DFT results

Formula & Space group & Case & Method & Remark & Result & measured \\
\hline
diamond cubic Si & Fd-3m & interstitial Ir, in its lowest form at each charge & DD-r²SCAN & the spin is unsure & transition level above valence band (+1/0) 0.24 eV; pressure coefficient of the transition level's height above the valence band (+1/0) -11 meV/GPa; pressure coefficient of the transition level's depth below the conduction band (+1/0) -6 meV/GPa & Si (Fd-3m): defect level below the conduction band = 0.16 eV (for Ir, donor, interstitial, tentative assignment) \\
Pt vacancy in freestanding monolayer 1T-PtS$_{2}$ & - & - & r²SCAN+rVV10+SOC & an unsure charge correction; such values missed their lab check & transition level above valence band (-1/-2) 2.55 eV; transition level below conduction band (-1/-2) -0.54 eV; transition level relative to the vacuum level (-1/-2) -4.05 eV & - \\
beta-Ga$_{2}$O$_{3}$ & No. 12 & carbon incorporated on the oxygen sublattice (C$_{O}$), oxygen site having 3 gallium neighbours, mean distance 1.87 Å, excess of spin-up over spin-down worth 1 μB at charge +5 and 0 μB at charge +4 & DD-r²SCAN & it has rearranged away from the named sites; the same atoms are lower as another defect; an unsure charge correction & transition level above valence band (+5/+4) 1.37 eV; transition level below conduction band (+5/+4) 4.18 eV & - \\
wurtzite ZnO & No. 186 & interstitial palladium (Pd$_{i}$) & r²SCAN with HSE06 band edges & a lower state may be missing; less sure for a partly filled d or f shell; a charge may not be stable; an unsure finite-size correction; the host's gap may be too narrow & transition level above valence band (+3/+2) 0.19 eV; transition level below conduction band (+3/+2) 2.35 eV & - \\
c-BAs & - & arsenic vacancy (V$_{As}$), ground-state configuration in each charge state & hybrid DFT (HSE06) & the same atoms are lower as another defect; not checked against measurements & transition level above valence band (+1/0) 0.86 eV; pressure coefficient of the transition level's height above the valence band (+1/0) -7 meV/GPa; pressure coefficient of the transition level's depth below the conduction band (+1/0) 0 meV/GPa & - \\
beta-Si$_{3}$N$_{4}$ & - & rhodium incorporated on the silicon sublattice (Rh$_{Si}$), total magnetic moment 0 μB for q = -3 and 1 μB for q = -4 & HISS & one charge is never the lowest (negative U); the spin is unsure; an unsure charge correction; this method missed its lab check & transition level above valence band (-3/-4) 5.31 eV; transition level below conduction band (-3/-4) 1.32 eV & - \\
monoclinic ZrO$_{2}$ & No. 14 & aluminum incorporated on the zirconium sublattice (Al$_{Zr}$), total magnetic moment 2 μB for q = +1 and 1 μB for q = 0 & hybrid DFT (HSE06) & the same atoms are lower as another defect; the host itself traps this carrier about as well & transition level above valence band (+1/0) 0.58 eV; transition level below conduction band (+1/0) 4.71 eV & - \\
extra molybdenum atom in amorphous SiOₓ where x = 1.5 & - & averaged over the lowest-energy site in each cell & DFT (r2SCAN) & not checked against measurements; the glass is a bond-switching model; inside a band & transition level above valence band (+2/+1) -0.36 eV & - \\
2H-WS2 & P63/mmc & Sc on W's site & r²SCAN+rVV10 with HSE06 band edges & less sure for a partly filled d or f shell; a charge may not be stable; an unsure finite-size correction; this method missed its lab check & transition level above valence band (-2/-3) 1.57 eV; transition level below conduction band (-2/-3) 0.01 eV & - \\
As$_{2}$Se$_{3}$ & No. 12 & boron incorporated on the arsenic sublattice (B$_{As}$), Wyckoff position 4i, 6-fold coordinated by Se, average bond length 2.69 Å & r²SCAN+rVV10 with HSE06 band edges & a charge may not be stable; this method missed its lab check & transition level above valence band (0/-2) 0.82 eV; transition level below conduction band (0/-2) 0.24 eV & - \\
rutile TiO2 & P42/mnm & Ru on Ti's site & G0W0 from r²SCAN + r²SCAN relaxation energies & less sure for a partly filled d or f shell; the host's gap is unsure; a doubtful quasiparticle; not converged with the cell's size; not checked against measurements & transition level above valence band (+4/+3) 0.15 eV & - \\
interstitial Ru in amorphous SiOCN containing 11% H & - & averaged over the lowest-energy site in each cell & PBEsol on r²SCAN geometries & not checked against measurements; the glass is a bond-switching model; this method may prefer other sites; an electronic state is unsure & transition level above valence band (+2/+1) 0.16 eV & - \\